Calculated properties

Crystal & System & Functional & Remark & Kinetic energy of the transmitted F [eV] & Share of its energy that the transmitted F keeps [%] & Exit angle of the transmitted F (from the normal) [degrees] & Scattering angle of the transmitted F (from its incident direction) [degrees] \\
\hline
monolayer of MoS2 & one impact of a neutral 25 eV F atom, incident along the normal, on a line that passes 1.44 Å from S at the top and 1.89 Å from S at the top, slab at 0 K & r2SCAN molecular dynamics & not checked against measurements; one trajectory, not a mean & 14.40 & 57.6 & 9 & 9 \\